First-principles data

crystal & case & method & remark & result \\
\hline
clean (110) surface of molybdenum & O atom (bonded to C and Hf, and to Mo of the surface) of intact adsorbed Hf(MeCp)2Me(OMe), coverage 0.65 per nm² & RPBE ΔSCF on r2SCAN+rVV10 geometries & not checked against measurements; partly dissociated, with a bond stretched by over 18%; at best metastable, as a reacted form is lower & core-level O 1s binding-energy shift (relative to O bonded to C and Hf in gaseous Hf(MeCp)2Me(OMe), after adding the adsorbate-free surface's work function) 0.19 eV \\
amorphous oxide of In and Ga in the atomic ratio 1:5 & O atom (neighbours Ga at 1.83 Å (which has 4 O), Ga at 1.84 Å (5 O), Ga at 2.02 Å (5 O)), defect-free, quenched sample 4 & HSE06 ΔSCF on r2SCAN geometries & not checked against measurements; a learned potential made the glass & O 1s chemical shift in binding energy, referenced to the average of all O sites in the defect-free film -0.01 eV \\